Computed values

1. kesterite CuAgZnSnS<sub>4</sub>: CHGNet 0.3.0 (machine-learned potential) volume 21.9 Å3/atom
2. HfNbGe2 (space group R-3m): r2SCAN meta-GGA calculated bandgap 0.00 eV